| Formula | Space group | Case | Functional | Result |
|---|---|---|---|---|
| YBr (yttrium monobromide) | P-3m1 | nanosheet, 2 layers | r²SCAN+D3(BJ) | electronic DOS in a window of about ±0.2 eV centered on the Fermi energy 1.382 states/eV per atom |
| Pd2Ni5 intermetallic | C2/m | - | DFT (PBEsol) | electronic DOS in a window of about ±0.2 eV centered on the Fermi energy 1.635 states/eV per atom; near-EF spin polarization -79.72 %; largest local magnetic moment (spin contribution) 0.716 μB |